PbSnO2 (P4mm) by r2SCAN (remark: with spin-orbit coupling) → E_compound − E_competing phases 141 meV atom⁻¹
Al2Ge2O7 (P2/m) by r2SCAN → E_compound − E_competing phases 17 meV atom⁻¹
Ca2Zr7O16 (P-1) by r2SCAN → E_compound − E_competing phases 13 meV atom⁻¹
Li3ScTiV3Co5Ge5 (Cm) by r2SCAN+rVV10 → E_compound − E_competing phases 44 meV atom⁻¹
Ta5Sn2Ge (I4/mcm) by r2SCAN+rVV10 → E_compound − E_competing phases 44 meV atom⁻¹, Fermi-level density of states 0.44 per eV per atom
CaPt2Be2 (I4/mmm) by r2SCAN → E_compound − E_competing phases 40 meV atom⁻¹, Fermi-level density of states 0.16 per eV per atom
SrAu2Sn2 (I4/mmm) by r2SCAN (remark: with spin-orbit coupling) → E_compound − E_competing phases 48 meV atom⁻¹
AgAuAs2Te2 (Cc) by r2SCAN+rVV10 → E_compound − E_competing phases 43 meV atom⁻¹
alpha-VO(SO4) by r2SCAN+U → E_compound − E_competing phases 19 meV atom⁻¹
Al3SiP2ON7 (Pm) by r2SCAN → E_compound − E_competing phases 33 meV atom⁻¹, atomization energy per atom 5.52 eV atom⁻¹
Ag6TlSe (Cmcm) by r2SCAN+rVV10 → E_compound − E_competing phases 19 meV atom⁻¹, Fermi-level density of states 0.21 per eV per atom
RbBa2Zr2N4F (I4/mmm) by r2SCAN → E_compound − E_competing phases 37 meV atom⁻¹